Crystal & Case & Method & Remark & Result \\
\hline
zincblende AlAs & Si in an interstitial position ($\mathrm{Si_{i}}$), charge +2, no free-carrier scattering & HSE06 (partly with r2SCAN force constants) + T-matrix and Boltzmann transport & the same calculation in r2SCAN missed its lab check on dopants that give free carriers; the defect's scattering is probably a little low & concentration of defects at which the phonon thermal conductivity at room temperature falls by 10% 1.7e+18 cm^-3; concentration of defects at which the phonon thermal conductivity at room temperature falls by 50% 2.6e+19 cm^-3 \\
bixbyite Sc$_{2}$O$_{3}$ & H in an interstitial position ($\mathrm{H_{i}}$) & r²SCAN & - & Q$_{Bader}$(H), q = +1 0.60 e; Q$_{Bader}$(H), q = -1 -0.61 e \\
amorphous mixed oxide of indium, gallium and zinc in the atomic proportions 2:2:1 & O atom (bonded to 2 In, 1 Ga and 1 Zn at 1.87 to 2.59 Å), defect-free, quenched sample 2 & r2SCAN with semicore states & such values missed their lab check; a learned potential made the glass & nuclear quadrupole coupling constant C_Q of ¹⁷O -3.23 MHz \\
amorphous-phase Zn$_{2}$SiO$_{4}$ & reaction Si-O + H2O → Si-OH + H-O of one molecule with one Si-O bond, at one 1.66 Å bond picked as typical, with the attacked Si bonded to 4 O, and the leaving O to 2 Si and 1 Zn at angles of 120° and 121° to the bond, before the molecule comes & r2SCAN+rVV10 & a learned potential made the glass & net Bader charge of the silicon atom under attack 3.23 e; leaving O Bader charge -1.62 e \\